First-principles data

| Compound | Symmetry | Case | Method | Result |
|---|---|---|---|---|
| monoclinic K₂TeBr₄I₂ | C2/m | neutral iodine vacancy (VI), 36-site supercell, all Δμ = 0 relative to the elemental phases | DFT-r2SCAN | formation energy 1.2 eV |
| tetragonal Ir₅Rh₄ | I4/mmm | (100) slab, 16.1 Å thick layer | HISS | theoretical band gap 0.0 eV |